First-principles data

Crystal & Space group & System & Method & E$_{vac}$ − E$_{VBM}$ [eV] & measured \\
\hline
ordered Ga$_{0.5}$Al$_{0.5}$As$_{0.5}$Sb$_{0.5}$ & Pmm2, #25 & (010) slab, 10.5 Å slab & DFT (r2SCAN) & 4.92 & - \\
Tl$_{2}$ZnF$_{4}$ & I4/mmm, #139 & (100) slab, 10.3 Å slab & DFT (PBEsol) & 6.09 & - \\
GdZnPO & R-3m & (11-20) surface, 3.9 Å film & hybrid DFT (HSE06) & 5.02 & - \\
RaBiO$_{2}$I & Cmcm, #63 & (100) slab, 6.2 Å slab & DFT (r2SCAN) & 6.41 & - \\
Bi$_{2}$AsS$_{2}$ & C2/m, #12 & (010) slab, 8.1 Å slab & DFT (PBEsol) & 4.98 & - \\
TaRuO$_{4}$ & I4$_{1}$md, #109 & (110) slab, 9.6 Å slab & hybrid DFT (HSE06) & 7.28 & - \\
MgCd$_{2}$S$_{3}$ & Cmc2$_{1}$, #36 & (010) slab, 3.5 Å slab & WC & 5.91 & - \\
CsAlTe$_{2}$ & C2/c, #15 & (100) slab, 11.1 Å slab & hybrid DFT (HSE06) & 4.99 & - \\
B1 table salt & - & (001) slab, 8.4 Å slab & DFT (PBEsol) & 6.70 & NaCl (Fm-3m): ionisation energy 9 eV \\
strontium hexafluorogermanate (SrGeF$_{6}$) & R-3m, #166 & (11-20) slab, 10.7 Å slab & BEEF-vdW & 9.70 & - \\
Pt$_{3}$PdSe$_{8}$ & - & 2D form & DFT (PBEsol) & 5.67 & - \\
orthorhombic perovskite zinc metagermanate & - & (001) slab, 5.0 Å slab & DFT-LDA & 6.75 & - \\